Calculated properties

A nanosheet of 2H-WSSe (4 layers) was studied in PBE (remark: doubtful), where its ionization potential (IP) equals 5.65 eV.
the beta-Si3N4(0001) surface (5.8 Å film) was studied in PBE, where its ionization potential (IP) equals 6.30 eV.
the t-ZrO2(100) surface (9.0 Å film) was studied in PBEsol, where its ionization potential (IP) equals 5.13 eV.
the Si2GeN4(010) surface [No. 11] (5.9 Å film) was studied in PBE+D3(BJ), where its ionization potential (IP) equals 6.17 eV.